rhombohedral CaY3In8 (R3m) / MACE-MPA-0 (machine-learned potential) / ΔE_f -0.3 eV atom⁻¹
orthorhombic CaRhZn2 (Cmcm) / OFR2 (remark: doubtful: it includes the strain energy of another functional's geometry) / ΔE_f -0.4 eV atom⁻¹
tetragonal LaFeCN (P4/nmm) / WC (remark: doubtful: it includes the strain energy of another functional's geometry) / ΔE_f -0.7 eV atom⁻¹
tetragonal TaSe4 (P4/mcc) / r2SCAN+rVV10 (remark: doubtful: it includes the strain energy of another functional's geometry) / ΔE_f -0.6 eV atom⁻¹
trigonal Ti3TaNb2Ru6 (P-3m1) / r2SCAN+SOC (remark: doubtful: it includes the strain energy of another functional's geometry) / ΔE_f -0.6 eV atom⁻¹
KAgSe (P4/nmm) / MACE-MPA-0+D3(BJ) (machine-learned potential) / ΔE_f -0.7 eV atom⁻¹
Co3NiAg2Al6 (I4mm) / DFT (r2SCAN) / ΔE_f -0.4 eV atom⁻¹
TiNbMo (P3m1) / r2SCAN+D3(BJ)-ATM+SOC (remark: doubtful: it includes the strain energy of another functional's geometry) / ΔE_f -0.1 eV atom⁻¹
triclinic Ag8Si3GeS12 (P1) / hybrid DFT (HSE06) / ΔE_f -0.4 eV atom⁻¹
Nb2Te (P4/nmm) / HSE06+D3(BJ) (remark: doubtful: it includes the strain energy of another functional's geometry) / ΔE_f -0.4 eV atom⁻¹
tetragonal Pt4Ni4Ga (I4/mmm) / r2SCAN-L (remark: doubtful: it includes the strain energy of another functional's geometry) / ΔE_f -0.2 eV atom⁻¹
trigonal Mg3Y2Au4 (P-3m1) / DFT-PBEsol / ΔE_f -0.7 eV atom⁻¹
hexagonal YZnAl (P-62m) / MACE-MPA-0 (machine-learned potential) / ΔE_f -0.5 eV atom⁻¹
monoclinic LuScCF2 (C2/m) / DFT (r2SCAN) / ΔE_f -2.7 eV atom⁻¹
tetragonal TaNb2Al (P4/mmm) / r2SCAN+SOC / ΔE_f -0.2 eV atom⁻¹
tetragonal Ru4Ni3PtAl8 (I4/mmm) / DFT (r2SCAN) / ΔE_f -0.9 eV atom⁻¹
monoclinic CrRh5 (Cm) / PET-OMat-S (machine-learned potential) / ΔE_f -0.1 eV atom⁻¹
SnPt3S8 (P2/m), sheet, 1 layer / rVV10 / ΔE_f -0.4 eV atom⁻¹
rhombohedral CoRhF6 (R-3) / r2SCAN+rVV10 / ΔE_f -2.0 eV atom⁻¹
TiRu2Ge (Fm-3m) / DFT-PBEsol / ΔE_f -0.7 eV atom⁻¹
CoIn3 (P42/mnm) / PET-OMat-S (machine-learned potential) / ΔE_f 0.0 eV atom⁻¹
monoclinic scandium orthoniobate (C2/m) / MS-B86bl (remark: doubtful: it includes the strain energy of another functional's geometry) / ΔE_f -3.0 eV atom⁻¹
Sc5Pd4Au (P4/mmm) / r2SCAN+SOC (remark: doubtful: it includes the strain energy of another functional's geometry) / ΔE_f -0.9 eV atom⁻¹
PtPd2Ge4 (R-3m) / DFT (r2SCAN) / ΔE_f -0.3 eV atom⁻¹